LiIn2AsS2 (space group #119) was studied in r2SCAN+rVV10, where its total magnetic moment per atom equals 0.00 μ_B/atom. V2CP MAX phase (space group P63/mmc) was studied in DFT-r2SCAN, where its total magnetic moment per atom equals 0.00 μ_B/atom. Ca2NiWO6 (space group P21/c) was studied in DFT-r2SCAN, where its total magnetic moment per atom equals 0.00 μ_B/atom. Ga4V2O9 (space group #165) was studied in r2SCAN+U, where its total magnetic moment per atom equals 0.00 μ_B/atom. Within DFT-r2SCAN, TaCu3 (space group #225) is found to have a total magnetic moment per atom of 0.00 μ_B/atom. La4MgMo2O12 (space group R-3) was studied in r2SCAN+U, where its total magnetic moment per atom equals 0.00 μ_B/atom. Within DFT-r2SCAN, VCr2C2 (space group #63) is found to have a total magnetic moment per atom of 0.00 μ_B/atom. Within r2SCAN+rVV10, GeTe (space group #62) is found to have a total magnetic moment per atom of 0.00 μ_B/atom. coesite (SiO2) (space group #15) was studied in DFT-r2SCAN, where its total magnetic moment per atom equals 0.00 μ_B/atom. Dy7AlS5 (space group #63) was studied in DFT-r2SCAN (remark: 4f moments left out), where its total magnetic moment per atom equals 0.00 μ_B/atom. hexagonal La2O3 (space group P-3m1) was studied in SCAN, where its total magnetic moment per atom equals 0.00 μ_B/atom. La3FeO6 (space group #36) was studied in DFT-r2SCAN, where its total magnetic moment per atom equals 0.50 μ_B/atom.